DFT results

Ga₂O₃ in the amorphous state, Ga atom (bonded to 5 O; to 4 O without the defect; 2.43 Å from the defect) at interstitial H (charge -1; as a hydroxyl; nearest metals Ga at 2.4 Å, Ga at 2.4 Å, Ga at 2.6 Å, Ga at 2.6 Å and Ga at 2.6 Å) / r²SCAN (remark: such values missed their lab check; a learned potential made the glass; metals trap two of the electrons; includes a lasting rearrangement of the glass) / nuclear quadrupole coupling constant C_Q of ⁷¹Ga 3.9 MHz / ηQ 0.62
amorphous Ga-Zn oxide (Ga:Zn = 5:1), Ga atom (bonded to 5 O; to 6 O without the defect; 3.85 Å from the defect) at interstitial H (charge -1; as a hydroxyl; nearest metals Zn at 2.2 Å, Ga at 2.6 Å, Ga at 2.7 Å, Ga at 2.8 Å and Ga at 2.9 Å) / r²SCAN (remark: such values missed their lab check; a learned potential made the glass; metals trap two of the electrons; includes a lasting rearrangement of the glass) / nuclear quadrupole coupling constant C_Q of ⁷¹Ga 24.2 MHz / ηQ 0.48
amorphous indium gallium zinc oxide with an atomic ratio of In:Ga:Zn = 1:3:2, Ga atom (with a share of the trapped electrons; neighbours O at 1.87, 1.90 and 1.94 Å; nearest metal Ga at 2.66 Å; 1.6 Å from the defect) at an O vacancy (charge 0; the missing O was bonded to 2 Ga and 1 Zn; nearest metals Ga at 1.5 Å, Ga at 1.6 Å, Zn at 1.9 Å, Ga at 3.5 Å and Zn at 3.5 Å) / r²SCAN (remark: such values missed their lab check; a learned potential made the glass; the sign means little, as η is near 1) / nuclear quadrupole coupling constant C_Q of ⁷¹Ga 13.5 MHz / ηQ 0.84
amorphous In-Ga-Zn oxide (In:Ga:Zn = 3:2:1), Ga atom (bonded to 4 O; 2.48 Å from the defect) at interstitial H (charge -1; as a hydroxyl; nearest metals Ga at 2.5 Å, Ga at 2.6 Å, Ga at 2.6 Å, In at 2.8 Å and In at 2.8 Å) / LAK on r2SCAN geometries (remark: such values missed their lab check; a learned potential made the glass; it may ionize in a larger cell; metals trap two of the electrons, and in HSE06 such forms are almost never as stable as charge +1; includes a lasting rearrangement of the glass; the sign means little, as η is near 1) / nuclear quadrupole coupling constant C_Q of ⁷¹Ga -7.7 MHz
amorphous ternary oxide containing gallium and zinc in a mole ratio of 2 to 1, Ga atom (bonded to 4 O; 3.07 Å from the defect) at an O vacancy (charge +2; the missing O was bonded to 2 Ga and 1 Zn; nearest metals Zn at 1.7 Å, Ga at 2.2 Å, Ga at 2.6 Å, Ga at 3.1 Å and Zn at 3.1 Å) / r²SCAN (remark: such values missed their lab check; a learned potential made the glass; includes a lasting rearrangement of the glass) / nuclear quadrupole coupling constant C_Q of ⁷¹Ga -11.8 MHz / ηQ 0.82
amorphous ternary oxide containing indium and gallium in a mole ratio of 1 to 2, Ga atom (bonded to 6 O; 3.73 Å from the defect) at an O vacancy (charge 0; the missing O was bonded to 1 In and 2 Ga; nearest metals Ga at 1.6 Å, In at 1.7 Å, Ga at 1.9 Å, Ga at 3.0 Å and Ga at 3.4 Å) / LAK on r2SCAN geometries (remark: such values missed their lab check; a learned potential made the glass) / nuclear quadrupole coupling constant C_Q of ⁷¹Ga 6.7 MHz
amorphous In-Ga-Zn oxide (In:Ga:Zn = 1:4:1), Ga atom (bonded to 5 O at 1.87 to 2.09 Å), defect-free, quenched sample 8 / HSE06 on r2SCAN geometries (remark: such values missed their lab check; a learned potential made the glass) / nuclear quadrupole coupling constant C_Q of ⁷¹Ga -11.7 MHz
amorphous indium gallium zinc oxide with an atomic ratio of In:Ga:Zn = 2:3:1, Ga atom (bonded to 6 O; 3.29 Å from the defect) at an O vacancy (charge +2; the missing O was bonded to 2 In and 2 Zn; nearest metals In at 1.8 Å, Zn at 2.0 Å, Zn at 2.3 Å, In at 3.0 Å and Ga at 3.3 Å) / r²SCAN (remark: such values missed their lab check; a learned potential made the glass) / nuclear quadrupole coupling constant C_Q of ⁷¹Ga -7.7 MHz / ηQ 0.69
amorphous ternary oxide containing gallium and zinc in a mole ratio of 1 to 1, Ga atom (bonded to 5 O at 1.88 to 2.18 Å), pristine structure from quench run 3 / r²SCAN (remark: such values missed their lab check; a learned potential made the glass) / nuclear quadrupole coupling constant C_Q of ⁷¹Ga 31.0 MHz / ηQ 0.03
amorphous indium gallium zinc oxide with an atomic ratio of In:Ga:Zn = 2:1:2, Ga atom (bonded to 4 O; 3.16 Å from the defect) at two interstitial H from a split H2 (charge 0; as one H on metal and a hydroxyl; the metals nearest to either H are Zn at 1.6 Å, In at 2.7 Å, In at 2.8 Å, Zn at 2.8 Å and In at 3.1 Å) / HSE06 on r2SCAN geometries (remark: such values missed their lab check; a learned potential made the glass; the sign means little, as η is near 1) / nuclear quadrupole coupling constant C_Q of ⁷¹Ga -18.9 MHz
amorphous ternary oxide containing gallium and zinc in a mole ratio of 1 to 5, Ga atom (bonded to 4 O; 3.29 Å from the defect) at an O vacancy (charge +2; the missing O was bonded to 2 Ga and 1 Zn; nearest metals Zn at 2.3 Å, Ga at 2.9 Å, Ga at 2.9 Å, Zn at 3.0 Å and Zn at 3.2 Å) / LAK on r2SCAN geometries (remark: such values missed their lab check; a learned potential made the glass; includes a lasting rearrangement of the glass) / nuclear quadrupole coupling constant C_Q of ⁷¹Ga -21.3 MHz
amorphous indium gallium zinc oxide with an atomic ratio of In:Ga:Zn = 1:2:1, Ga atom (bonded to 5 O at 1.89 to 2.11 Å), pristine structure from quench run 8 / HSE06 on r2SCAN geometries (remark: such values missed their lab check; a learned potential made the glass) / nuclear quadrupole coupling constant C_Q of ⁷¹Ga -19.8 MHz
amorphous ternary oxide containing indium and gallium in a mole ratio of 2 to 1, Ga atom (with a share of the trapped electrons; neighbours O at 1.86, 1.90, 2.04 and 2.17 Å; nearest metal In at 2.71 Å; 1.86 Å from the defect) at an O vacancy with one H 2.8 Å away (charge -1; as H on metal; the missing O was bonded to 2 In and 2 Ga; the metals nearest to the vacant site are In at 1.8 Å, Ga at 1.9 Å, In at 2.2 Å, Ga at 2.5 Å and Ga at 3.6 Å) / LAK on r2SCAN geometries (remark: such values missed their lab check; a learned potential made the glass; metals trap two of the electrons, and in HSE06 such forms are almost never as stable as charge +1; includes a lasting rearrangement of the glass) / nuclear quadrupole coupling constant C_Q of ⁷¹Ga -19.5 MHz / ηQ 0.77
a-InGaZnO₄ model prepared by cooling at 3 K/ps, Ga atom (bonded to 4 O; 3.71 Å from the defect) at an O vacancy holding one H (charge -1; as H on metal; the missing O was bonded to 1 In, 1 Ga and 1 Zn; nearest metals Zn at 1.7 Å, In at 2.0 Å, Ga at 2.6 Å, Ga at 3.4 Å and Ga at 3.6 Å) / r²SCAN (remark: such values missed their lab check; a learned potential made the glass; metals trap two of the electrons, and in HSE06 such forms are almost never as stable as charge +1) / nuclear quadrupole coupling constant C_Q of ⁷¹Ga -26.1 MHz / ηQ 0.38
amorphous ternary oxide containing indium and gallium in a mole ratio of 1 to 5, Ga atom (bonded to 5 O; 2.62 Å from the defect) at interstitial H (charge +1; as a hydroxyl; nearest metals Ga at 2.4 Å, Ga at 2.5 Å, Ga at 2.6 Å, Ga at 3.0 Å and Ga at 3.4 Å) / HSE06 on r2SCAN geometries (remark: such values missed their lab check; a learned potential made the glass) / nuclear quadrupole coupling constant C_Q of ⁷¹Ga 12.3 MHz
amorphous ternary oxide containing indium and gallium in a mole ratio of 1 to 1, Ga atom (bonded to 5 O; 3.01 Å from the defect) at an O vacancy holding two H (charge 0; as two H on metals; the missing O was bonded to 2 In and 1 Ga; nearest metals Ga at 1.7 Å, In at 2.2 Å, In at 2.2 Å, In at 3.6 Å and Ga at 3.7 Å) / HSE06 on r2SCAN geometries (remark: such values missed their lab check; a learned potential made the glass) / nuclear quadrupole coupling constant C_Q of ⁷¹Ga 9.4 MHz